{"formula": "amorphous SiO2 surface with an OH density of 4.1 nm⁻²", "case": "reaction O-H* + SiH2I2 → O-SiHI2* + H2 at a full inhibitor layer of (dimethylamino)trimethylsilane (bound by SiMe3(NMe2) + H* → SiC3H9* + C2H7N; 2.8 per nm²), less one molecule per cell,, 1.45 nm² cell, gas at 10 Pa", "xc": "transition-state theory on r2SCAN+rVV10", "remark": "not checked against measurements; a higher saddle may lie on the way; an unconfirmed saddle; one patch of a glass that a learned potential made; the slab has a lower form; with estimated vibrations", "log10 of the net rate per site in s⁻¹, ignoring competing reactions (250 °C)": -13.8, "log10 of the net rate per site in s⁻¹, ignoring competing reactions (400 °C)": -10.9, "log10 of the net rate per site in s⁻¹, ignoring competing reactions (550 °C)": -9.1}
{"formula": "amorphous HfO2 surface with an OH density of 6.7 nm⁻²", "case": "tetrakis(dimethylamido)hafnium adsorbed on a full inhibitor layer of 1-octanethiol (bound by OctSH + OH* → C8H17S* + H2O; 4.2 per nm²), less one molecule per cell,, 1.19 nm² cell", "xc": "transition-state theory on HSE06-D3(BJ)//r2SCAN+rVV10", "remark": "not checked against measurements; one patch of a glass that a learned potential made; with estimated vibrations", "log10 of the rate constant of molecular desorption in s⁻¹ (150 °C)": 11.3, "log10 of the rate constant of molecular desorption in s⁻¹ (250 °C)": 12.8}
{"formula": "clean TiN(100) surface", "case": "reaction RuO4 → RuO3* + O* at a full inhibitor layer of methanesulfonic acid (bound by MeSO3H → CH3SO3* + ½ H2; 5.6 per nm²), less one molecule per cell,, 1.78 nm² cell, gas at 10 Pa", "xc": "transition-state theory on optB88-vdW//r2SCAN+rVV10", "remark": "not checked against measurements; a higher saddle may lie on the way; no saddle was found; the products lie above the transition state; with estimated vibrations", "log10 of the forward rate per site in s⁻¹, ignoring the reverse reaction (250 °C)": -1.5}
{"formula": "bare W(110)", "case": "reaction Mo(NtBu)2(NMe2)2 → Mo(NtBu)2(NMe2)* + NMe2* (Mo(NtBu)2(NMe2)2 = bis(tert-butylimido)bis(dimethylamido)molybdenum) at a full inhibitor layer of aniline (bound by aniline → C6H6N* + ½ H2; 2.7 per nm²), 1.48 nm² cell", "xc": "r2SCAN+rVV10", "remark": "not checked against measurements", "transition-state energy (relative to the separated reactants) [eV]": 1.52, "activation barrier (from the adsorbed state) [eV]": 2.60, "shift of the transition-state energy by the inhibitor (inhibited less uninhibited surface, each at its best site) [eV]": 6.96, "reaction energy (from the separated reactants to the adsorbed products) [eV]": -0.30}